Calculated properties

Al1 Au2 Zn1 (P4/mmm)
functional: DFT-PBEsol
N(E) within ~0.2 eV of E_F: 0.239 states/eV per atom
⟨v_F⟩: 11.74 10⁵ m/s
orientationally averaged unscreened plasma frequency: 8.079 eV
bare in-plane plasma frequency ω_p,ab: 8.250 eV
c-axis Drude plasma frequency: 7.726 eV
direction-averaged ρλ: 10.02 10⁻¹⁶ Ω m²

Ba1 Br3 Cs1 (R3̄c)
functional: DFT-r2SCAN
volume per atom: 46.6 Å³ per atom